{"compound": "K3O7Pu2", "space_group": "I4/mmm, No. 139", "method": "r2SCAN meta-GGA", "absolute value of the spin moment μ_S at the Pu site (SOC included) [Bohr magnetons]": 2.20}
{"compound": "GaIrNbNi", "space_group": "I-4m2, No. 119", "method": "r2SCAN meta-GGA", "absolute value of the spin moment μ_S at the Nb site (SOC included) [Bohr magnetons]": 0.17, "absolute value of the spin moment μ_S at the Ni site (SOC included) [Bohr magnetons]": 0.64, "spin contribution to the total magnetic moment with SOC [μB per formula unit]": 0.98}
{"compound": "VI3", "space_group": "C2/c", "method": "r²SCAN+U+rVV10", "absolute value of the spin moment μ_S at the V site (SOC included) [Bohr magnetons]": 1.97}
{"compound": "Cl6NaNpSr", "space_group": "P-31c, No. 163", "method": "r²SCAN+U", "absolute value of the spin moment μ_S at the Np site (SOC included) [Bohr magnetons]": 3.57, "spin contribution to the total magnetic moment with SOC [μB per formula unit]": 3.88}
{"compound": "GdO9Ta3", "space_group": "Pnma, No. 62", "method": "r2SCAN meta-GGA", "absolute value of the spin moment μ_S at the Gd site (SOC included) [Bohr magnetons]": 6.87}
{"compound": "K4Np3S8V", "space_group": "R-3m, No. 166", "method": "r²SCAN+rVV10", "absolute value of the spin moment μ_S at the Np site (SOC included) [Bohr magnetons]": 3.29, "absolute value of the spin moment μ_S at the V site (SOC included) [Bohr magnetons]": 2.47, "spin contribution to the total magnetic moment with SOC [μB per formula unit]": 13.61}
{"compound": "CePt3Si", "space_group": "P4mm, No. 99", "method": "r2SCAN meta-GGA", "absolute value of the spin moment μ_S at the Ce site (SOC included) [Bohr magnetons]": 0.84}
{"compound": "AlMn2W", "space_group": "P4/mmm, No. 123", "method": "r2SCAN meta-GGA", "absolute value of the spin moment μ_S at the Mn site (SOC included) [Bohr magnetons]": 2.66}
{"compound": "FeIr2W", "space_group": "Pmmm, No. 47", "method": "r2SCAN meta-GGA", "absolute value of the spin moment μ_S at the W site (SOC included) [Bohr magnetons]": 0.17, "absolute value of the spin moment μ_S at the Fe site (SOC included) [Bohr magnetons]": 2.98, "spin contribution to the total magnetic moment with SOC [μB per formula unit]": 2.83}
{"compound": "Na2PuSe6U2", "space_group": "C2/m, No. 12", "method": "r²SCAN+rVV10", "absolute value of the spin moment μ_S at the U site (SOC included) [Bohr magnetons]": 2.21, "absolute value of the spin moment μ_S at the Pu site (SOC included) [Bohr magnetons]": 4.66, "spin contribution to the total magnetic moment with SOC [μB per formula unit]": 9.63}
{"compound": "C6N6NiPt", "space_group": "Fm-3m, No. 225", "method": "r2SCAN meta-GGA", "absolute value of the spin moment μ_S at the Ni site (SOC included) [Bohr magnetons]": 1.69}
{"compound": "Ba4Bi3CuO12", "space_group": "Im-3m, No. 229", "method": "r2SCAN meta-GGA", "absolute value of the spin moment μ_S at the Cu site (SOC included) [Bohr magnetons]": 0.42, "spin contribution to the total magnetic moment with SOC [μB per formula unit]": 0.40}